formula & case & method & isotropic ¹³C hyperfine coupling constant [MHz] & b(¹³C) (where A∥ = a + 2b) [MHz] & atomic spin population (Voronoi partitioning) [electrons] \\
\hline
4H-carborundum & interstitial platinum, 4H polytype, charge +1, spin 1/2, about C1 symmetry, nucleus: C with 4 Si at 1.85 to 1.91 Å, 2.68 Å from the atom with the most spin & PBEsol on HSE06 geometries & 11.5 & 2.18 & 0.019 \\
diamond (carbon) & complex of substitutional boron and substitutional tin, charge 0, spin 1/2, about C3v symmetry, nucleus: C with 4 C at 1.52 to 1.55 Å, 5.47 Å from the atom with the most spin, mean of 3 alike & PBEsol on HSE06 geometries & 3.87 & 0.91 & 0.006 \\